r²SCAN+D3(BJ) gives a sheet of 12H-CdI$_{2}$ (space group P$\bar{3}$m1) (2 layers thick) an electron affinity of 3.83 eV.
BEEF-vdW gives a (010)-oriented Zr$_{2}$ZnAl surface (space group Amm2) (5.0 Å thick film) a work function of 3.52 eV.
r²SCAN+rVV10 gives $\mathrm{Pd_{Zn}}$ in chalcopyrite ZnSnAs$_{2}$ (substitution level 1/8) (remark: doubtful) a substitution energy of 1.08 eV.
DFT-r2SCAN predicts that CaBi$_{2}$O$_{6}$ (space group P$\bar{3}$1m) has a mean electron effective mass of 0.37 electron masses.
DFT (LDA) predicts that $\mathrm{Se_{i}}$ (q = 0) in Ca$_{5}$MnSe$_{6}$ (space group C2/m) (36-atom simulation cell) has a net spin moment of the cell of 15 μB and a largest spin moment on one atom of 4.726 μB.
DFT-PBEsol predicts that the (110) surface of Sc4Te4Se (space group C2/m) (11.3 Å film) has a surface energy of 1.03 J/m².
DFT-r2SCAN predicts that $\mathrm{Zr_{Ti}}$ (site 2 of 2) in HfTi$_{2}$RuO$_{8}$ (space group Pmmm) (substitution level 1/6) (remark: not the ground state) has a density of states within about 0.4 eV of the Fermi level of 0.120 states/eV per atom, a spin polarisation near the Fermi level of -97.16 %, a net spin moment of the cell of 6 μB and a largest spin moment on one atom of 1.269 μB.
DFT-PBEsol gives HfTiZrNi$_{4}$Si$_{4}$ (space group Imm2) a shear modulus (Hill average) of 116.4 GPa, a Young's modulus (Hill average) of 289.3 GPa, a highest zone-centre vibration of the computed cell of 432.6 cm⁻¹, an energy of mixing from Hf2ZrNi4Si4 and Ti2ZrNi4Si4 in the Immm structure of 4.906 meV/atom, a Poisson's ratio (Hill average) of 0.243 and a longitudinal speed of sound in a polycrystal of 6.769 km/s.
DFT-r2SCAN gives Fr$_{2}$VOF$_{5}$ (space group I4mm) (remark: doubtful) a hole mass (harmonic mean over directions) of 4.128 m_e.
DFT-PBEsol gives $\mathrm{Cl_{F}}$ in PdZnF$_{4}$ (space group I$\bar{4}$) (substitution level 1/16) a lattice constant a of 6.402 Å, a lattice constant c of 4.775 Å, a mean distance from the doped site to its 2 nearest neighbours of 2.228 Å and a change in volume per atom of 5.408 %.
DFT-r2SCAN gives $\mathrm{v_{Au}}$ (q = 0) in BaAu$_{2}$AgGa (space group I$\bar{4}$m2) (25-atom simulation cell) a density of states within about 0.4 eV of the Fermi level of 0.442 states/eV per atom.
SCAN predicts that W substituting for Ti in TiCuAl6 (space group P4/mmm) (1 in 4) has a density of states within about 0.4 eV of the Fermi level of 0.500 states/eV per atom.
DFT-HSE06 predicts that a (010)-oriented InGa$_{2}$As$_{2}$Sb surface (space group Cm) (8.4 Å thick film) has an electron affinity of 3.68 eV.
DFT-HSE06 gives a (11$\bar{2}$0)-oriented RhAl$_{3}$ surface (space group P6$_{3}$/mmc) (6.4 Å thick film) (remark: doubtful: it includes the strain energy of another functional's geometry) a surface energy of 1.40 J/m².
HSE12 gives RuK₂F₂Cl₄ (space group C2/m) (remark: doubtful) a theoretical widest gap near the Fermi level of 2.859 eV.
DFT-HSE06 gives Sc$_{2}$PtNiZn$_{4}$ (space group Amm2) a theoretical band gap of 0.00 eV.